Simulation summary

Calculations on the rhombohedral Al2PSb (11-20) surface (R3m) (4.1 Å thin film) with r2SCAN meta-GGA yield an average distance from each atom to its closest neighbor of 2.375 Å, a z_max − z_min of the slab's atomic positions of 2.968 Å and a shortest nearest-neighbor distance of 2.286 Å.
Calculations on the orthorhombic Ga3In2P2As3 (010) surface (Imm2) (6.1 Å thin film) with GGA-PBEsol yield an average distance from each atom to its closest neighbor of 2.457 Å, a z_max − z_min of the slab's atomic positions of 4.584 Å and a shortest nearest-neighbor distance of 2.372 Å.